Simulation summary

When scandium manganese selenide (ScMnSe₃) (space group C2/m, monoclinic) is calculated with rev-vdW-DF2, the density is 4.815 g/cm3, the mean NN distance is 2.497 angstrom, the cell parameter a is 6.455 angstrom, the lattice parameter b is 12.10 angstrom, the lattice parameter c is 6.280 angstrom and the ∠(a, c) of the conventional cell is 108.7 deg.

We ran PBEsol on CuPtS2 (space group P-3m1) and found that its density is 8.646 g/cm3, its mean NN distance is 2.490 angstrom, its cell parameter a is 3.678 angstrom, its lattice parameter c is 5.291 angstrom and its average of the 8 shortest interatomic distances from the Cu site is 2.556 angstrom.

We ran PBEsol on Fe2Ni2O (space group Cmmm) and found that its density is 7.694 g/cm3, its mean NN distance is 1.967 angstrom, its cell parameter a is 6.176 angstrom, its lattice parameter c is 2.598 angstrom and its average of the 6 shortest interatomic distances from the O site is 2.003 angstrom.

We ran PBEsol on intermetallic MnFePt₆ (space group P4/mmm, tetragonal) and found that its density is 18.45 g/cm3, its mean NN distance is 2.721 angstrom, its cell parameter a is 3.864 angstrom, its lattice parameter c is 7.724 angstrom and its average of the 12 shortest interatomic distances from the Pt site is 2.732 angstrom.

We ran PBE on intermetallic Cu₂CoAg (space group Pmmm, orthorhombic) and found that its density is 9.197 g/cm3, its mean NN distance is 2.565 angstrom, its cell parameter a is 2.705 angstrom, its lattice parameter b is 3.427 angstrom, its lattice parameter c is 5.724 angstrom and its average of the 11 shortest interatomic distances from the Cu site is 2.622 angstrom.

When indium gallium aluminum antimonide (InGaAlSb₃) (space group P1, triclinic) (P1 order with 56% unlike pairs) is calculated with PBEsol, the density is 5.194 g/cm3, the mean NN distance is 2.688 angstrom, the cell parameter a is 8.860 angstrom, the lattice parameter b is 9.901 angstrom and the lattice parameter c is 9.908 angstrom.

We ran PBEsol on tantalum niobium phosphide (TaNbP₂) (space group Pmc2₁, orthorhombic) and found that its density is 8.963 g/cm3 and its mean NN distance is 2.521 angstrom.

We ran PBEsol on AuIn2 (space group C2/m) and found that its density is 10.71 g/cm3, its mean NN distance is 2.953 angstrom, its cell parameter a is 12.59 angstrom, its lattice parameter b is 3.303 angstrom, its lattice parameter c is 3.267 angstrom and its ∠(a, c) of the conventional cell is 103.2 deg. When AuIn2 (Fm-3m) is measured, the density is 10.3 g/cm³.